First-principles data

cinnabar (HgS) [P3221], +1.5% uniaxial strain along [0001] / evGW0@r2SCAN / computed smallest direct gap: 2.553 eV [expt.: unstrained HgS (α (cinnabar, hexagonal), P3121): band gap = 2.0 eV]
Hg2SiGeTe2 [Pm, monoclinic] / LDA / computed energy band gap: 0.00 eV